{"compound": "Cd4Te3Se", "space_group": "P63mc", "method": "bond-order (force field)", "enthalpy of mixing ΔH_mix from the P63mc end members CdTe and CdSe [meV/atom]": 6.381}
{"compound": "Cd4TeSe3", "space_group": "P63mc, #186", "method": "PET-OMat-S (machine-learned potential)", "enthalpy of mixing ΔH_mix from the P63mc end members CdTe and CdSe [meV/atom]": 6.555}